First-principles data

* YCo3GeB (space group P6/mmm, hexagonal): r2SCAN meta-GGA average partial charge on yttrium by Bader partitioning 1.67 e, average partial charge on cobalt by Bader partitioning -0.31 e, average partial charge on germanium by Bader partitioning -0.31 e, average partial charge on boron by Bader partitioning -0.44 e
* PuI2Br6 (space group C2/c, monoclinic): r²SCAN+rVV10 average partial charge on plutonium by Bader partitioning 2.04 e, average partial charge on iodine by Bader partitioning 0.25 e, average partial charge on bromine by Bader partitioning -0.42 e
* C14H10Ag2N2O9 (space group C2/c, monoclinic): r²SCAN+rVV10 average partial charge on silver by Bader partitioning 0.65 e, average partial charge on carbon by Bader partitioning 0.27 e, average partial charge on oxygen by Bader partitioning -0.90 e, average partial charge on nitrogen by Bader partitioning 0.37 e, average partial charge on hydrogen by Bader partitioning 0.22 e
* Ti5Al2Sn (space group I4/mcm, tetragonal): r2SCAN meta-GGA average partial charge on titanium by Bader partitioning 0.83 e, average partial charge on aluminum by Bader partitioning -1.17 e, average partial charge on tin by Bader partitioning -1.82 e
* CaZn2WN4 (space group Pmn21): r2SCAN meta-GGA average partial charge on calcium by Bader partitioning 1.53 e, average partial charge on zinc by Bader partitioning 1.13 e, average partial charge on tungsten by Bader partitioning 2.45 e, average partial charge on nitrogen by Bader partitioning -1.56 e
* Zr3Rh2AuZn3 (space group P-62m, hexagonal): r2SCAN meta-GGA average partial charge on zirconium by Bader partitioning 1.62 e, average partial charge on rhodium by Bader partitioning -1.65 e, average partial charge on gold by Bader partitioning -1.27 e, average partial charge on zinc by Bader partitioning -0.09 e
* FeRuIrAl (space group F-43m): r2SCAN meta-GGA average partial charge on iron by Bader partitioning 0.76 e, average partial charge on ruthenium by Bader partitioning -0.99 e, average partial charge on iridium by Bader partitioning -1.91 e, average partial charge on aluminum by Bader partitioning 2.14 e
* Sc2CrRh5B2 (space group P4/mbm, tetragonal): r2SCAN meta-GGA average partial charge on scandium by Bader partitioning 1.65 e, average partial charge on chromium by Bader partitioning 0.82 e, average partial charge on rhodium by Bader partitioning -0.79 e, average partial charge on boron by Bader partitioning -0.09 e
* C16H28N2O16S2 (space group P-1): r²SCAN+rVV10 average partial charge on carbon by Bader partitioning 0.30 e, average partial charge on hydrogen by Bader partitioning 0.42 e, average partial charge on oxygen by Bader partitioning -1.30 e, average partial charge on nitrogen by Bader partitioning -1.16 e, average partial charge on sulfur by Bader partitioning 3.37 e
* Ba3IrO7 (space group P4/mbm): r2SCAN meta-GGA average partial charge on barium by Bader partitioning 1.61 e, average partial charge on iridium by Bader partitioning 2.52 e, average partial charge on oxygen by Bader partitioning -1.05 e
* In5GaBi2 (space group Pbam, orthorhombic): r²SCAN+rVV10 average partial charge on indium by Bader partitioning 0.08 e, average partial charge on gallium by Bader partitioning -0.06 e, average partial charge on bismuth by Bader partitioning -0.17 e
* MoPd12Al3 (space group P4/mmm, tetragonal): r2SCAN meta-GGA average partial charge on molybdenum by Bader partitioning 1.07 e, average partial charge on palladium by Bader partitioning -0.52 e, average partial charge on aluminum by Bader partitioning 1.70 e
* LaFeHf2N4 (space group Cmcm, orthorhombic): r2SCAN meta-GGA average partial charge on lanthanum by Bader partitioning 1.77 e, average partial charge on iron by Bader partitioning 0.80 e, average partial charge on hafnium by Bader partitioning 2.28 e, average partial charge on nitrogen by Bader partitioning -1.78 e
* TbMn6Ge6 (space group P6/mmm, hexagonal): r2SCAN meta-GGA average partial charge on terbium by Bader partitioning 1.49 e, average partial charge on manganese by Bader partitioning 0.27 e, average partial charge on germanium by Bader partitioning -0.51 e
* Sr2Au3Al4Sb (space group P-4m2, tetragonal): r2SCAN meta-GGA average partial charge on strontium by Bader partitioning 1.39 e, average partial charge on gold by Bader partitioning -2.44 e, average partial charge on aluminum by Bader partitioning 1.44 e, average partial charge on antimony by Bader partitioning -1.20 e
* CoPd5P (space group P4/mmm, tetragonal): r2SCAN meta-GGA average partial charge on cobalt by Bader partitioning 0.64 e, average partial charge on palladium by Bader partitioning -0.14 e, average partial charge on phosphorus by Bader partitioning 0.09 e
* Ca3Nd2UN6 (space group C2/m, monoclinic): r2SCAN meta-GGA average partial charge on calcium by Bader partitioning 1.46 e, average partial charge on neodymium by Bader partitioning 1.87 e, average partial charge on uranium by Bader partitioning 2.44 e, average partial charge on nitrogen by Bader partitioning -1.76 e
* CuPdP2O7 (space group C2/c, monoclinic): r²SCAN+U average partial charge on copper by Bader partitioning 1.35 e, average partial charge on palladium by Bader partitioning 1.04 e, average partial charge on phosphorus by Bader partitioning 3.87 e, average partial charge on oxygen by Bader partitioning -1.45 e
* Sr2Bi3 (space group Pnna): r²SCAN+rVV10 average partial charge on strontium by Bader partitioning 1.38 e, average partial charge on bismuth by Bader partitioning -0.92 e
* ScZrZn2 (space group Cmcm, orthorhombic): r2SCAN meta-GGA average partial charge on scandium by Bader partitioning 1.44 e, average partial charge on zirconium by Bader partitioning 1.08 e, average partial charge on zinc by Bader partitioning -1.26 e
* AgCuZrSe3 (space group P21/m, monoclinic): r2SCAN meta-GGA average partial charge on silver by Bader partitioning 0.43 e, average partial charge on copper by Bader partitioning 0.32 e, average partial charge on zirconium by Bader partitioning 1.99 e, average partial charge on selenium by Bader partitioning -0.92 e
* La3Zn4Sn4 (space group C2/m, monoclinic): r2SCAN meta-GGA average partial charge on lanthanum by Bader partitioning 1.44 e, average partial charge on zinc by Bader partitioning -0.29 e, average partial charge on tin by Bader partitioning -0.79 e
* MoRh4Pt4 (space group P1, triclinic): r2SCAN meta-GGA average partial charge on molybdenum by Bader partitioning 1.21 e, average partial charge on rhodium by Bader partitioning 0.04 e, average partial charge on platinum by Bader partitioning -0.34 e
* SiO2 (space group P21/c): r2SCAN meta-GGA average partial charge on silicon by Bader partitioning 3.37 e, average partial charge on oxygen by Bader partitioning -1.68 e
* Ca2Au3In4 (space group Pnma, orthorhombic): r2SCAN meta-GGA average partial charge on calcium by Bader partitioning 1.44 e, average partial charge on gold by Bader partitioning -1.31 e, average partial charge on indium by Bader partitioning 0.26 e
* Ca2ZnIn2 (space group C2/m, monoclinic): r2SCAN meta-GGA average partial charge on calcium by Bader partitioning 1.36 e, average partial charge on zinc by Bader partitioning -0.60 e, average partial charge on indium by Bader partitioning -1.06 e
* CrFe2GaC (space group P4/mmm, tetragonal): r2SCAN meta-GGA average partial charge on chromium by Bader partitioning 0.82 e, average partial charge on iron by Bader partitioning 0.45 e, average partial charge on gallium by Bader partitioning -0.15 e, average partial charge on carbon by Bader partitioning -1.56 e
* MgCuP (space group F-43m): r2SCAN meta-GGA average partial charge on magnesium by Bader partitioning 1.65 e, average partial charge on copper by Bader partitioning 0.10 e, average partial charge on phosphorus by Bader partitioning -1.76 e
* Sc5ZrAs6 (space group C2/m, monoclinic): r2SCAN meta-GGA average partial charge on scandium by Bader partitioning 1.66 e, average partial charge on zirconium by Bader partitioning 1.80 e, average partial charge on arsenic by Bader partitioning -1.68 e
* LaAlSi2 (space group Pnma): r2SCAN meta-GGA average partial charge on lanthanum by Bader partitioning 1.39 e, average partial charge on aluminum by Bader partitioning 1.47 e, average partial charge on silicon by Bader partitioning -1.43 e
* Ba5(BO3)3(CN) (space group C2221, orthorhombic): r2SCAN meta-GGA average partial charge on barium by Bader partitioning 1.61 e, average partial charge on boron by Bader partitioning 2.38 e, average partial charge on carbon by Bader partitioning 0.73 e, average partial charge on oxygen by Bader partitioning -1.60 e, average partial charge on nitrogen by Bader partitioning -1.58 e
* Ni20AlB14 (space group Fm-3m): r2SCAN meta-GGA average partial charge on nickel by Bader partitioning 0.07 e, average partial charge on aluminum by Bader partitioning 2.17 e, average partial charge on boron by Bader partitioning -0.25 e